We ran r2SCAN on Sr$_2$CaMg$_2$ in P4/mbm and found that its mean Bader basin volume (Sr) is 27.1 Å³, its mean Bader basin volume (Ca) is 32.0 Å³ and its mean Bader basin volume (Mg) is 58.1 Å³.

We ran r2SCAN on Sr$_2$PbGe$_2$ in Cmmm and found that its mean Bader basin volume (Sr) is 21.0 Å³, its mean Bader basin volume (Pb) is 44.6 Å³ and its mean Bader basin volume (Ge) is 29.4 Å³.

We ran r2SCAN on NaThO(AsO4) in C2/c, #15 and found that its mean Bader basin volume (Na) is 10.3 Å³, its mean Bader basin volume (Th) is 18.7 Å³, its mean Bader basin volume (As) is 8.1 Å³ and its mean Bader basin volume (O) is 19.5 Å³.

When Na$_2$Cu$_2$Si$_4$O$_{11}$·2H$_2$O in P$\bar{1}$ is calculated with r2SCAN+U, the mean Bader basin volume (Na) is 8.3 Å³, the mean Bader basin volume (Cu) is 9.9 Å³, the mean Bader basin volume (H) is 2.5 Å³, the mean Bader basin volume (Si) is 2.8 Å³ and the mean Bader basin volume (O) is 16.1 Å³.

We ran r2SCAN+rVV10 on CuTe$_2$I in P2$_1$/c and found that its mean Bader basin volume (Cu) is 16.0 Å³, its mean Bader basin volume (Te) is 34.7 Å³ and its mean Bader basin volume (I) is 39.9 Å³.

When Np$_2$O$_3$Cl$_4$ in P$\bar{1}$ is calculated with r2SCAN+rVV10, the mean Bader basin volume (Np) is 16.1 Å³, the mean Bader basin volume (O) is 14.7 Å³ and the mean Bader basin volume (Cl) is 28.3 Å³.

We ran r2SCAN on BaAu$_4$Sn$_{12}$ in Im$\bar{3}$ and found that its mean Bader basin volume (Ba) is 28.4 Å³, its mean Bader basin volume (Au) is 26.3 Å³ and its mean Bader basin volume (Sn) is 26.5 Å³.

When Ba3Zn3Ge2 in Cmcm is calculated with r2SCAN, the mean Bader basin volume (Ba) is 30.4 Å³, the mean Bader basin volume (Zn) is 26.8 Å³ and the mean Bader basin volume (Ge) is 32.8 Å³.

We ran r2SCAN+rVV10 on C$_{14}$H$_{18}$N$_2$OS in P$\bar{1}$ and found that its mean Bader basin volume (C) is 9.8 Å³, its mean Bader basin volume (H) is 6.6 Å³, its mean Bader basin volume (O) is 13.3 Å³, its mean Bader basin volume (N) is 12.3 Å³ and its mean Bader basin volume (S) is 31.8 Å³.

We ran r2SCAN on RbMgCl$_3$·6H$_2$O in C2/c and found that its mean Bader basin volume (Rb) is 29.7 Å³, its mean Bader basin volume (Mg) is 4.6 Å³, its mean Bader basin volume (O) is 19.8 Å³, its mean Bader basin volume (H) is 2.2 Å³ and its mean Bader basin volume (Cl) is 37.7 Å³.

We ran r2SCAN on Ni2VS4 in Imma and found that its mean Bader basin volume (Ni) is 11.0 Å³, its mean Bader basin volume (V) is 9.0 Å³ and its mean Bader basin volume (S) is 20.1 Å³.

When CaSc$_5$Bi$_6$ in C2/m is calculated with r2SCAN+rVV10, the mean Bader basin volume (Ca) is 14.3 Å³, the mean Bader basin volume (Sc) is 12.9 Å³ and the mean Bader basin volume (Bi) is 42.3 Å³.